1. OH-terminated amorphous SiO$_{2}$ (4.1 OH nm⁻²), SiH2I2 adsorbed on a full inhibitor layer of (dimethylamino)trimethylsilane (bound by SiMe3(NMe2) + H* → SiC3H9* + C2H7N; 2.8 per nm²), 1.45 nm² cell: optB88-vdW//r²SCAN+rVV10 (remark: not checked against measurements; one patch of a glass that a learned potential made; the slab has a lower form) adsorption energy of the intact molecule, negative when bound -0.58 eV
2. pristine W(110), reaction C5H14NSi* + H2 → SiMe3(NMe2) + H* at a full inhibitor layer of (dimethylamino)trimethylsilane (bound by SiMe3(NMe2) → SiC5H14N* + ½ H2; 2.0 per nm²), 1.48 nm² cell, gas at 10 Pa: transition-state theory on r²SCAN+rVV10 (remark: this method missed its lab check on layers' densities and losses; the saddle may be that of another motion) Arrhenius activation energy for reaction from the adsorbed state (250 °C) 0.27 eV, log10 A (s⁻¹), reaction from the adsorbed state, 250 °C 10.1, log10 of the rate constant from the adsorbed state in s⁻¹ at 250 °C 7.5, log10 of the reverse rate constant in s⁻¹ at 250 °C 5.7, log10 of the reactive uptake coefficient at 250 °C -4.6
3. pristine Ru(0001), reaction Hf(MeCp)2Me2 → Hf(MeCp)Me2* + MeCp* (Hf(MeCp)2Me2 = dimethylbis(methylcyclopentadienyl)hafnium) at a full inhibitor layer of aniline (bound by aniline → C6H6N* + ½ H2; 1.9 per nm²), less one molecule per cell,, 1.57 nm² cell: optB88-vdW//r²SCAN+rVV10 (remark: not checked against measurements; from a constrained structure, not a true saddle; other bonds change too) ΔE‡ relative to the separated reactants -1.35 eV, transition-state energy difference between the inhibited and uninhibited surfaces (inhibited − uninhibited, each at its best site) 0.68 eV
4. hydroxylated monoclinic HfO2(-111), with 2.3 terminal OH and 2.3 bridging OH per nm², reaction O-H* + HfCl4 → O-HfCl3* + HCl at a full inhibitor layer of butanethiol (bound by BuSH + OH* → C4H9S* + H2O; 3.8 per nm²), less one molecule per cell,, 1.31 nm² cell: HSE06-D3(BJ)//r²SCAN+rVV10 (remark: not checked against measurements) E(adsorbed products) − E(separated reactants) -1.67 eV, net reaction energy with reactants and products at infinite separation -1.26 eV
5. TiN(100) (clean surface), MoO2Cl2 adsorbed on a full inhibitor layer of methanesulfonic acid (bound by MeSO3H → CH3SO3* + ½ H2; 5.6 per nm²), less one molecule per cell,, 1.78 nm² cell: rev-vdW-DF2//r²SCAN+rVV10 (remark: not checked against measurements; its electronic state is in doubt) adsorption energy of the intact molecule, negative when bound -1.19 eV
6. pristine Cu(100), reaction Ru(tmm)(CO)3 → Ru(tmm)(CO)2* + CO* (Ru(tmm)(CO)3 = tricarbonyl(trimethylenemethane)ruthenium) at a full inhibitor layer of butanethiol (bound by BuSH → C4H9S* + ½ H2; 5.9 per nm²), less one molecule per cell,, 1.01 nm² cell, gas at 10 Pa: transition-state theory on r²SCAN+rVV10 (remark: not checked against measurements; a product has no bond to the surface, and might desorb; the reference layer relaxed to a lower form; with estimated vibrations) log10 of the reverse rate constant in s⁻¹ at 250 °C 11.7